{"compound": "zinc-blende SiC", "system": "Be at the Si position, μ_tot(q = 0) = 2 μB, μ_tot(q = -1) = 1 μB", "method": "r2SCAN + one-dimensional multiphonon theory with HSE06 coupling", "remark": "the spin is unsure; the carrier changes its orbital on the way; from an extrapolated curve; near or past the s-wave limit, so it only shows fast capture; such values missed their lab check badly, and real capture can be far faster", "hole-capture cross section of the -1 charge state at room temperature, direct multiphonon process [cm²]": 3.4e-13}
{"compound": "monoclinic HfO2", "space_group": "P21/c", "system": "Ca on Hf's site next to interstitial F, net spin 1 μB at charge -2 and 0 μB at charge -3, in a metastable form at charge -2", "method": "DD-r2SCAN + one-dimensional multiphonon theory with HSE06 coupling", "remark": "one charge is never the lowest (negative U); the host also self-traps holes; from an extrapolated curve; near or past the s-wave limit, so it only shows fast capture; such values missed their lab check badly, and real capture can be far faster", "hole-capture cross section of the -3 charge state at room temperature, direct multiphonon process [cm²]": 1.3e-14}
{"compound": "InGaZnO₄", "space_group": "No. 10", "system": "complex of Sn at the In position and the Zn vacancy, cations ordered, In site, first shell of 6 O with mean distance 2.19 Å, m_tot = 1 μB at q = 0 and 0 μB at q = -1", "method": "HISS + one-dimensional multiphonon theory with HSE06 coupling", "remark": "one charge is never the lowest (negative U); near or past the s-wave limit, so it only shows fast capture; such values missed their lab check badly, and real capture can be far faster", "hole-capture cross section of the -1 charge state at room temperature, direct multiphonon process [cm²]": 8.1e-14}
{"compound": "β-Ga₂O₃", "space_group": "No. 12", "system": "complex of Zr at the Ga position and the O vacancy, 6 O around the Ga site (mean 2.00 Å) and 3 Ga around the O site (mean 1.87 Å), M = 1 μ_B for charge +2, 0 μ_B for charge +1, charge +2 in its metastable form", "method": "HISS + one-dimensional multiphonon theory with HSE06 coupling", "remark": "one charge is never the lowest (negative U); the pair isn't bound at some charges; other routes probably dominate; such values missed their lab check badly, and real capture can be far faster", "direct multiphonon-emission cross section for conduction-band electron capture at room temperature, q = +2 [cm²]": 4.8e-17}